{"formula": "HfWC2", "sg": "No. 74", "xc": "GGA-PBE", "calculated band gap [eV]": 0.0}
{"formula": "IrNiGeSi", "sg": "No. 26", "xc": "GGA-PBEsol", "density of states within about 0.2 eV of the Fermi level [states/eV per atom]": 0.348}
{"formula": "L21 Ni2ZnGe", "case": "under 6 GPa pressure", "xc": "GGA-PBEsol", "lattice constant a [Å]": 5.668, "density [g/cm³]": 9.314, "mean distance to the nearest neighbour [Å]": 2.455, "shortest distance from Ge to its first shell of neighbours [Å]": 2.455, "longest distance from Ge to its first shell of neighbours [Å]": 2.455, "change in volume [%]": -3.073}
{"formula": "Sn3PtS7Se", "sg": "No. 160", "case": "ε = +1% along [0001], all other strain components zero", "xc": "GGA-PBE", "remark": "doubtful", "mean electron mass [m_e]": 0.52}